Computed values

| Compound | Space group | Method | Result |
|---|---|---|---|
| rhombohedral NaPuTe2 | No. 166 | r2SCAN+rVV10 | Pu–Te nearest-neighbor distance 3.15 Å; Na–Te nearest-neighbor distance 3.24 Å |
| tetragonal NbPdAl2 | No. 123 | DFT (r2SCAN) | Pd–Al nearest-neighbor distance 2.63 Å; Nb–Al nearest-neighbor distance 2.88 Å |
| hexagonal Y5Sn3P | No. 193 | DFT (r2SCAN) | Y–P nearest-neighbor distance 2.75 Å; Y–Sn nearest-neighbor distance 3.16 Å |
| triclinic C16H17ClN4OS | No. 2 | r2SCAN+rVV10 | C–Cl nearest-neighbor distance 1.74 Å |
| orthorhombic SrCo2GaN | No. 63 | DFT (r2SCAN) | Co–N nearest-neighbor distance 1.77 Å; Co–Ga nearest-neighbor distance 2.49 Å; Sr–N nearest-neighbor distance 2.69 Å |
| monoclinic BiCdBr | No. 8 | r2SCAN+rVV10 | Cd–Br nearest-neighbor distance 2.71 Å; Bi–Cd nearest-neighbor distance 2.80 Å |
| orthorhombic FrVOF3 | No. 55 | r2SCAN+U | V–O nearest-neighbor distance 1.60 Å; V–F nearest-neighbor distance 1.88 Å; Fr–F nearest-neighbor distance 3.14 Å |
| TlCaAsCl6 | P312 | r2SCAN+rVV10 | As–Cl nearest-neighbor distance 2.51 Å; Ca–Cl nearest-neighbor distance 2.72 Å; Tl–Cl nearest-neighbor distance 3.14 Å |
| orthorhombic Ti2Zn2Sn | No. 65 | DFT (r2SCAN) | nearest-neighbour Zn–Zn distance 2.41 Å; Zn–Sn nearest-neighbor distance 2.66 Å; Ti–Zn nearest-neighbor distance 2.78 Å |
| monoclinic LaMg2Ni2 | No. 12 | DFT (r2SCAN) | nearest-neighbour Ni–Ni distance 2.38 Å; Mg–Ni nearest-neighbor distance 2.67 Å; La–Ni nearest-neighbor distance 2.93 Å |
| orthorhombic Ca11GaP9 | No. 45 | DFT (r2SCAN) | nearest-neighbour P–P distance 2.25 Å; Ga–P nearest-neighbor distance 2.46 Å; Ca–P nearest-neighbor distance 2.74 Å |
| tetragonal HfRh4Zn3 | No. 123 | DFT (r2SCAN) | Rh–Zn nearest-neighbor distance 2.60 Å; Hf–Rh nearest-neighbor distance 2.68 Å |
| TaCr3Ga2C2 | P3m1 | DFT (r2SCAN) | Cr–C nearest-neighbor distance 1.98 Å; Ta–C nearest-neighbor distance 2.19 Å; Cr–Ga nearest-neighbor distance 2.70 Å |
| tetragonal NiAlTeO6 | No. 102 | r2SCAN+U | Al–O nearest-neighbor distance 1.87 Å; Te–O nearest-neighbor distance 1.89 Å; Ni–O nearest-neighbor distance 1.91 Å |
| orthorhombic Y2GaSnGe | No. 59 | DFT (r2SCAN) | Ga–Ge nearest-neighbor distance 2.49 Å; Ga–Sn nearest-neighbor distance 2.76 Å; Y–Ge nearest-neighbor distance 3.08 Å |
| orthorhombic ZrNbAs | No. 62 | DFT (r2SCAN) | Nb–As nearest-neighbor distance 2.63 Å; Zr–As nearest-neighbor distance 2.78 Å |
| hexagonal Hf2BSb | No. 194 | DFT (r2SCAN) | Hf–B nearest-neighbor distance 2.38 Å; Hf–Sb nearest-neighbor distance 2.99 Å |
| orthorhombic KLi2CrH6 | No. 58 | DFT (r2SCAN) | Cr–H nearest-neighbor distance 1.69 Å; Li–H nearest-neighbor distance 1.83 Å; K–H nearest-neighbor distance 2.82 Å |
| trigonal Tl3Cu2NiBr9 | No. 164 | r2SCAN+U+rVV10 | Ni–Br nearest-neighbor distance 2.52 Å; Cu–Br nearest-neighbor distance 2.53 Å; Tl–Br nearest-neighbor distance 3.58 Å |
| orthorhombic Mg2Pd5Si | No. 55 | DFT (r2SCAN) | Pd–Si nearest-neighbor distance 2.48 Å; Mg–Pd nearest-neighbor distance 2.65 Å |
| orthorhombic Y2FeCoGe4 | No. 38 | DFT (r2SCAN) | Co–Ge nearest-neighbor distance 2.24 Å; Fe–Ge nearest-neighbor distance 2.30 Å; Y–Ge nearest-neighbor distance 3.09 Å |
| orthorhombic Na2SnBr5 | No. 63 | r2SCAN+rVV10 | Sn–Br nearest-neighbor distance 2.65 Å; Na–Br nearest-neighbor distance 2.85 Å |
| rhombohedral LaEuTe2 | No. 166 | r2SCAN+rVV10 | Eu–Te nearest-neighbor distance 3.22 Å; La–Te nearest-neighbor distance 3.24 Å |
| orthorhombic Ca3Al | No. 63 | DFT (r2SCAN) | Ca–Al nearest-neighbor distance 3.18 Å |